crystal & case & theory & remark & minimum Cl–host separation [angstrom] & CN(Cl) \\
\hline
single Cl atom inserted into amorphous Al60Ti40 & mean over cells, at the highest saddle of the easiest endless path & r2SCAN meta-GGA & a learned potential made the glass & 2.26 & 4 \\